Simulation summary

r2SCAN gives Rb2RuCl5Br(100) surface (space group I4mm, tetragonal) (film 7.0 angstroms in thickness) a mean nearest-neighbor separation of 2.587 Å, a vertical distance between the film's topmost and bottommost nuclei of 6.715 Å and a minimum nearest-neighbour distance of 2.309 Å. r2SCAN gives mu-phase Ta7Ni6(10-11) surface (film 4.2 angstroms in thickness) a mean nearest-neighbor separation of 2.475 Å, a vertical distance between the film's topmost and bottommost nuclei of 3.363 Å and a minimum nearest-neighbour distance of 2.358 Å. r2SCAN gives NaAuI3(100) surface (space group C2/m, monoclinic) (film 11.0 angstroms in thickness) a mean nearest-neighbor separation of 2.741 Å, a vertical distance between the film's topmost and bottommost nuclei of 11.00 Å and a minimum nearest-neighbour distance of 2.606 Å. r2SCAN gives CoAg2Cu(11-20) surface (space group R3m, rhombohedral) (film 4.1 angstroms in thickness) a mean nearest-neighbor separation of 2.507 Å, a vertical distance between the film's topmost and bottommost nuclei of 2.917 Å and a minimum nearest-neighbour distance of 2.088 Å. PBEsol gives KO3I (space group P21/m, monoclinic) (remark: doubtful) a mean nearest-neighbor separation of 2.020 Å, a length of lattice vector c of 7.189 Å and an average nearest-neighbor distance around I (CN = 3) of 1.826 Å. r2SCAN gives InGa4PAs4(100) surface (space group Imm2, orthorhombic) (film 8.1 angstroms in thickness) a mean nearest-neighbor separation of 2.431 Å, a vertical distance between the film's topmost and bottommost nuclei of 6.777 Å and a minimum nearest-neighbour distance of 2.335 Å. r2SCAN gives the (001) surface of V2NiSi2 (space group C2/m) (15.2 Å film) a mean nearest-neighbor separation of 2.306 Å, a vertical distance between the film's topmost and bottommost nuclei of 13.91 Å and a minimum nearest-neighbour distance of 2.155 Å. r2SCAN predicts that YAu2Ga2(100) surface (space group I4/mmm, tetragonal) (film 4.0 angstroms in thickness) has a mean nearest-neighbor separation of 2.654 Å, a vertical distance between the film's topmost and bottommost nuclei of 2.667 Å and a minimum nearest-neighbour distance of 2.562 Å. PBEsol gives Fe4IrAl5(110) surface (space group P4/mmm, tetragonal) (film 8.2 angstroms in thickness) a mean nearest-neighbor separation of 2.476 Å, a vertical distance between the film's topmost and bottommost nuclei of 6.571 Å and a minimum nearest-neighbour distance of 2.446 Å. r2SCAN predicts that the (10-11) surface of V6Fe7 (space group R-3m) (3.9 Å film) (remark: doubtful) has a mean nearest-neighbor separation of 2.402 Å, a vertical distance between the film's topmost and bottommost nuclei of 3.278 Å and a minimum nearest-neighbour distance of 2.315 Å. r2SCAN gives BaSr2FeO5(010) surface (space group Immm, orthorhombic) (film 11.7 angstroms in thickness) a mean nearest-neighbor separation of 2.127 Å, a vertical distance between the film's topmost and bottommost nuclei of 11.21 Å and a minimum nearest-neighbour distance of 1.775 Å. r2SCAN gives TaAu5(110) surface (space group C2/m, monoclinic) (film 11.1 angstroms in thickness) a mean nearest-neighbor separation of 2.736 Å, a vertical distance between the film's topmost and bottommost nuclei of 10.19 Å and a minimum nearest-neighbour distance of 2.649 Å.